Computed values

According to DFT-r2SCAN, tetragonal V₂ZrN (P4/nmm) has a volume per atom of 13 A^3/atom.

At the r²SCAN, against HSE06's band edges level, tungsten incorporated on the magnesium sublattice in cubic CdMg₃S₄ (P4̄3m) shows a defect donor level below the conduction band edge of 0.48 eV, an acceptor level above the VBM of 3.29 eV and a min(ET − EV, EC − ET) for the deepest defect level of 1.71 eV.

According to a fit to the RPA's screening (on r²SCAN's bands), ZnAl2O4 spinel (Fd-3m) has a reciprocal screening length of 1.49 Å⁻¹.

At the DFT-r2SCAN level, orthorhombic Sn₂Ir₂Sr₃ (Pbcm) shows a net spin moment of 0.0 μB/atom.

At the r²SCAN+rVV10 level, rhombohedral Si₈Te₇Se (R3m) shows a formation energy of 0.2 eV/atom.

At the DD-r²SCANH with spin-orbit coupling level, RbLiS2O7 (P-1) shows a calculated band gap of 10.6 eV.

According to DFT-r2SCAN, tetragonal Nb₄O₅ (P4₂/nmc) has a G of 127 GPa and a tensile modulus of 325 GPa.

According to r²SCAN+rVV10, Rb2Se2O5 (P1) has a formation energy of -1.4 eV/atom.

According to r²SCAN+U+rVV10, rhombohedral TiPbO₃ (R3̄) has a crystal density of 6.60 g/cm3 and an energy relative to competing phases of 41 meV per atom. In experiments on TiPbO3 (tetragonal, P4mm), the density is 7.94 g/cm³ (calculated from crystal structure).

According to the study of doping limits (r²SCAN, against HSE06's band edges), trigonal AlGaAg₂O₄ (P3̄m1) has an n-type doping limit (E_CBM − EF) of 0.13 eV and a p-type doping limit above the VBM of -0.41 eV.

At the DFT-r2SCAN level, trigonal Al₁₅NbC₈ (P3m1) shows a crystal density of 3.11 g/cm3, an energy relative to competing phases of 254 meV per atom, an E_coh of 5.06 eV/atom and a total DOS at the Fermi energy of 0.16 per eV per atom.

At the DD-RSH-CAM with spin-orbit coupling level, Zn2GeSe4 (I-42m) shows a calculated smallest vertical gap relative to the band gap Eg, both from DD-RSH-CAM of 0.00 eV.